First-principles data

Formula; Symmetry; Case; Functional; Remark; Result
Sr2ZnPAs; -; (100) film, around 14 Å in thickness, indices relative to the ordered structure's axes, outermost P exchanged for N; DFT-HSE06; -; computed lowest direct bandgap 1.063 eV
LiSc2RuO6; P2_1/c; neutral point defect Li_{Ru}, pure-element reservoirs, 40-atom supercell; DFT-r2SCAN; not the ground state; formation energy 4.27 eV
Zr2CoGe; P21/m; -; DFT-r2SCAN; -; "a-axis lattice constant 5.421 angstrom; lattice parameter b 3.750 angstrom; c lattice constant 7.501 angstrom; mass density 7.334 g/cm^3; average nearest-neighbor distance 2.552 angstrom; β (conventional cell) 111.1 degrees"
Hg5ZnS3Se3; P3m1; P substituting for S (site 3 of 3), 1 in 9; DFT-HSE06; -; ΔE_sub 1.83 eV
BaMo3Se3; P6_3/m; -; vdW-DF-cx; -; DOS near E_F (about ±0.4 eV) 0.537 states/eV per atom
CaMgBi; I4/mmm; -; r2SCAN+SOC; doubtful: it includes the strain energy of another functional's geometry; ΔE_f -0.70 eV atom⁻¹
CaPb4S5; Immm; (001) surface, 10.4 Å film; DFT-HSE06; -; computed band gap E_g 1.23 eV
Hf2Nb2TiC5; R3m; -; r2SCAN+rVV10; -; DOS near E_F (about ±0.4 eV) 0.270 states/eV per atom